Al$_2$AsBi (P3m1) / r2SCAN / formation enthalpy: -0.23 eV atom⁻¹
BiH$_6$Na (R-3), +1.5% equibiaxial strain in (0001) / MACE-MPA-0 (machine-learned potential) / atomic volume: 14.6 Å^3/atom
lithium magnesium borate (C2/c) / r2SCAN+rVV10 (remark: doubtful) / orientationally averaged effective hole mass (harmonic average): 2.126 mₑ
Ba2ScTaO6 (Pmm2), +3% uniaxial strain along [100], other dimensions held / PBE (remark: doubtful) / electron effective mass: 0.59 mₑ
Cu$_3$Fe (P4/mmm), +2.4% equibiaxial strain in (001) / revPBE / calculated band gap E$_g$: 0.00 eV
cadmium metastannate (C2/m), -3% biaxial (001) strain at constant perpendicular cell length / r2SCAN / electron effective mass: 0.22 mₑ
O$_2$SrTi (R3m), fixed SrZrO$_2$ cell / PBEsol / density of states within about 0.2 eV of the Fermi energy: 0.695 states/eV per atom / ⟨v$_F$⟩: 1.676 10⁵ m/s
Fe$_4$LiMn$_3$O$_{12}$ (Im-3) / PBE+U / a-axis lattice constant: 7.458 angstrom